Task: estimate the r²SCAN on r²SCAN+rVV10 geometries result for aluminum replacing hafnium paired with a vacancy of oxygen at the 180-degree domain wall on (010) in polar orthorhombic (Pca21) HfO₂ (tetragonal distortion in antiphase across a Pbca-like boundary, polar layers not offset, net charge +1, pair at nonpolar parent coordinates (0, 0, 0) and (-0.25, -0.25, 0.25), O site of coordination number 3, 53 Å² of boundary per pair) (remark: not checked against measurements; the wall slides freely from some places; uncorrected for its images' field, which can attract the wall).
Answer: defect–wall interaction energy, with attraction counted as positive -0.026 eV

Task: estimate the r²SCAN ΔSCF on r²SCAN+rVV10 geometries result for a surface O atom (bonded to 2 Ga, and to Mo of the adsorbate; 1.9 Å below the adsorbate-free surface's top heavy atom) beside the adsorbed product of the step O-H* + MoO2Cl2 → O-MoO2Cl* + HCl on hydroxylated β-Ga₂O₃(010) surface with 5.8 terminal and 5.8 bridging OH groups per nm² (θ = 0.73 nm⁻²) (remark: its lab check passed, but had no case like this; the product may have lower forms).
Answer: EB(O 1s) (adsorbate-free surface E_vac = 0, calibrated to one experimental line) 536.29 eV, O 1s core-level shift with respect to the substrate line 0.55 eV, initial-state term of ΔEB(O 1s) relative to the substrate line 0.74 eV and final-state term of ΔEB(O 1s) relative to the substrate peak -0.19 eV

Task: estimate the DD-PBE0 on HSE06 geometries result for interstitial Zr in c-Si (charge +1, spin 3/2, about Td symmetry, nucleus: Zr with 10 Si at 2.52 to 2.81 Å, part of the defect and with the most spin) (remark: not checked against measurements).
Answer: CQ(⁹¹Zr) 0.00 MHz

Task: estimate the DFT-r2SCAN result for (Mg, Ti)-codoped w-Al₀.₆₇Sc₀.₃₃N with Mg on 8.33% and Ti on 8.33% of cation sites (zero stress, one Al₂₄Sc₁₆Ti₄Mg₄N₄₈ special quasirandom structure (SQS), single-domain) (remark: not checked against measurements; functionals disagree widely).
Answer: piezoelectric coefficient e33 3.07 C/m²

Q: What does scalar-relativistic PBE0 give for an isolated neutral As–Ta atom pair (lowest state found, impact parameter b = 0, vs. Ecm) (remark: not checked against measurements)?
A: The distance of closest approach r0 at E = 300 eV is 0.896 Å, the distance of closest approach r0 at E = 1000 eV is 0.667 Å and the distance of closest approach r0 at E = 3000 eV is 0.4919 Å.

Q: What does DFT-PBEsol give for the nickel impurity atom on the (111) facet of Rh in Fm-3m, No. 225 (unreconstructed vicinal (332), close-packed B-type steps (triangular microfacet), terrace width 12.3 Å, one Ni per 8.0 Å of step length, Ni adatom at an hcp terrace site)?
A: The height h above the ideal (unrelaxed) terrace is 1.69 Å and the shortest nickel-rhodium distance is 2.36 Å.

Task: estimate the DFT-r2SCAN result for Co incorporated on the Ti sublattice in TiB₂ in P6/mmm, No. 191 (element-rich limits at μi = μi(pure element) or where a vacancy formation energy reaches zero, other compounds neglected) (remark: not checked against measurements; may not be converged with the cell's size).
Answer: dissolution energy of Co from bulk Co (Ti-rich) 4.38 eV and dissolution energy of Co from bulk Co (B-rich) 1.01 eV

Task: estimate the harmonic transition-state theory on RPBE//rev-vdW-DF2 result for SiCl₂F₂(ads) → SiClF₂(ads) + Cl(ads) on Si-terminated tetragonal WSi₂(112) (remark: the saddle is mainly another motion than the bond's breaking; the reactant is unbound in this method, so this means little).
Answer: log10(kf/s⁻¹) at 200 °C 5.1, log10(kf/s⁻¹) at 300 °C 6.3 and log10(kf/s⁻¹) at 400 °C 7.2

Q: What does r²SCAN with semicore states give for an O atom (bonded to 1 In and 2 Ga at 1.85 to 2.28 Å) in a-In–Ga–Zn–O with cation ratio In:Ga:Zn = 2:2:1 (pristine, quenched model 7) (remark: such values missed their lab check; a learned potential made the glass)?
A: The ¹⁷O quadrupole coupling constant (C_Q) is 5.98 MHz.

Task: estimate the PBE0-D3(BJ)//ωB97X-D3(BJ) result for the gas-phase dissociative electron attachment e⁻ + Nb(O)H2 → Nb(O)H⁻ + H (remark: not checked against measurements; a ground state's spin is unsure).
Answer: thermodynamic energy threshold E_thr at 0 K 1.66 eV

Task: estimate the DFT-r2SCAN result for a Si dangling bond (backed by three C) near the interface of Al2O3 on 4H-SiC(0001) (0.8 Å into the 4H-SiC from interface 1, the Si face, (0001), of 4H-SiC against Al2O3, total charge +1, reaction: Si-H + H in a bond of the channel → bare Si + H2) (remark: one path at one site in one model; an end point may not be fully relaxed; the path dips below its end; the same calculation in HSE06 missed its lab check).
Answer: reaction energy -0.43 eV

Task: estimate the transition-state theory on optB88-vdW//r²SCAN+rVV10 result for the reaction Hf(NO3)4 → HfN4O12* (with its ring open) at a full inhibitor layer of acetic acid (bound by AcOH → C2H3O2* + ½ H2; 6.7 per nm²) on pristine Cu(111) (1.48 nm² supercell, gas pressure 10 Pa) (remark: not checked against measurements; an unconfirmed saddle; the inhibitors move aside, over an unknown barrier; with estimated vibrations).
Answer: Arrhenius parameter Ea for the rate constant from the adsorbed state at 250 °C 1.02 eV, log10 of the rate constant from the adsorbed state in s⁻¹ at 250 °C 3.2, log10(k_−1/s⁻¹) for the reverse step at 250 °C 0.3 and log10 of the site-normalized forward reaction rate in s⁻¹ at 250 °C, treating the reaction as irreversible -3.9